First-principles data

NbMoSi2C4 [P3m1, No. 156], Sb_Si defect (site 1 of 2), 1 in 8; rev-vdW-DF2; density of states within about 0.4 eV of the Fermi level 0.478 states/eV per atom
ScAu4Zn3 [P4/mmm], neutral Sc vacancy, 32-atom cell; DFT (PBEsol); density of states within about 0.4 eV of the Fermi level 0.360 states/eV per atom
Sc8CN3S3 [R-3m, No. 166]; DFT (LDA); density of states within about 0.4 eV of the Fermi level 0.376 states/eV per atom
Sc2AgGa [P4/mmm, No. 123], neutral Ag_Ga defect, 32-atom cell; hybrid DFT (HSE06); density of states within about 0.4 eV of the Fermi level 0.512 states/eV per atom
D022 niobium trialuminide, Ca_Nb defect, 1 in 9; SCAN+rVV10; density of states within about 0.4 eV of the Fermi level 0.201 states/eV per atom
Sr2Mg2SiGe [P4mm, No. 99], Zn_Mg defect, 1 in 8; vdW-DF-cx; density of states within about 0.4 eV of the Fermi level 0.161 states/eV per atom
B2 CoGa, Al_Co defect, 1 in 16; rev-vdW-DF2; density of states within about 0.4 eV of the Fermi level 0.574 states/eV per atom; spin polarisation near the Fermi level 10.33 %; net spin moment of the cell 3.977 μB; largest spin moment on one atom 0.388 μB
NbW2MoSe8 [Cm, No. 8]; HSEsol; density of states within about 0.4 eV of the Fermi level 0.200 states/eV per atom
Nb2Zn3Ga [R-3m, No. 166], Hf_Nb defect, 1 in 8; MS1; density of states within about 0.4 eV of the Fermi level 0.447 states/eV per atom
CrWN2 [Pmm2, No. 25], Nb_W defect, under -1.6% of biaxial strain in the (001) plane ({10-10} on the underlying hexagonal axes), 25% Nb; r²SCAN+rVV10; density of states within about 0.4 eV of the Fermi level 0.563 states/eV per atom
La3Ir2 [R-3, No. 148], Sr_La defect (10-fold site), 5.56% Sr; DFT (r2SCAN); density of states within about 0.4 eV of the Fermi level 0.725 states/eV per atom
Heusler LiRhGa2, neutral V_Rh defect, 64-atom cell; r²SCAN+rVV10+SOC; density of states within about 0.4 eV of the Fermi level 0.330 states/eV per atom